Within r²SCAN+SOC, AgPdSc (space group Cmcm) is found to have a DOS near E_F (about ±0.2 eV) of 0.463 states/eV per atom. Within HSE06+D3(BJ), a sheet of WMoS3Se (space group C2/m) (2 layers) is found to have a conduction-band effective mass of 0.41 mₑ.